First-principles data

Task: estimate the r²SCAN result for Cs3ClF6 (Immm).
Answer: V_zz(Cl) -71.4 ×10²¹ V/m², asymmetry parameter of the electric field gradient at Cl 0.00, Cl quadrupolar coupling constant C_Q (absolute value) 141 MHz and highest NQR transition frequency for Cl 70.5 MHz